{"compound": "Fe2SrAs2", "space_group": "I4/mmm, #139", "method": "GGA-PBE", "magnetic moment [Bohr magnetons per atom]": 0.00}
{"compound": "Sn3Sr", "space_group": "Pm-3m, #221", "method": "r2SCAN+rVV10", "crystallographic density D_x [g cm⁻³]": 6.60, "energy relative to the most stable decomposition products [meV per atom]": 45, "crystal binding energy relative to isolated atoms [eV per atom]": 3.51, "total DOS at the Fermi energy [per eV per atom]": 0.24}
{"compound": "CrAlY2O6", "space_group": "P21/c, #14", "method": "r2SCAN+U", "remark": "the magnetic order is undecided", "magnetic moment [Bohr magnetons per atom]": 0.30}
{"compound": "FeNiTl2Cl6", "space_group": "P4/mmm, #123", "method": "r2SCAN+U+rVV10", "formation energy per atom [eV per atom]": -1.14}
{"compound": "NaLuO2", "space_group": "Fd-3m", "method": "HSE", "calculated minimum direct band gap [eV]": 5.72}
{"compound": "Ac2Ba3Sb2Se3", "space_group": "R3m, #160", "system": "compare: mixture", "method": "LDA", "LDA equilibrium volume [Å3/atom]": 35.27, "formation energy in the local density approximation [eV per atom]": -1.702}
{"compound": "LiRhIrGa4", "space_group": "P4/mmm", "method": "r²SCAN", "formation energy per atom [eV per atom]": -0.52}
{"compound": "Na3Fe2O5", "space_group": "P1", "method": "r²SCAN", "formation energy per atom [eV per atom]": -1.65}
{"compound": "zircon-type ScAsO4", "space_group": "I41/amd", "method": "r²SCAN", "crystallographic density D_x [g cm⁻³]": 4.41, "crystal binding energy relative to isolated atoms [eV per atom]": 5.51}
{"compound": "MoFe3O6", "space_group": "R3, #146", "method": "r2SCAN+U", "crystallographic density D_x [g cm⁻³]": 5.62, "energy relative to the most stable decomposition products [meV per atom]": 20}
{"compound": "Mn2MgLiS4", "space_group": "I-4, #82", "method": "r²SCAN", "total DOS at the Fermi energy [per eV per atom]": 0.49}
{"compound": "SnCeF7", "space_group": "P21, #4", "method": "r2SCAN+U", "crystallographic density D_x [g cm⁻³]": 4.38, "energy relative to the most stable decomposition products [meV per atom]": 6}
{"compound": "LiTaRhIn", "space_group": "F-43m", "method": "r²SCAN", "crystallographic density D_x [g cm⁻³]": 10.80, "energy relative to the most stable decomposition products [meV per atom]": 50, "crystal binding energy relative to isolated atoms [eV per atom]": 4.75}
{"compound": "BiRb3S3", "space_group": "P213, #198", "method": "HSEsol", "magnetic moment [Bohr magnetons per atom]": 0.00}
{"compound": "Ag2Ba3O4Br", "space_group": "P4/mmm", "method": "r2SCAN+rVV10", "volume per atom [Å3/atom]": 20.7}
{"compound": "BiCaO2Cl", "space_group": "P21/m, #11", "method": "HSE", "calculated minimum direct band gap [eV]": 4.64, "crystallographic density D_x [g cm⁻³]": 5.25, "energy relative to the most stable decomposition products [meV per atom]": 19}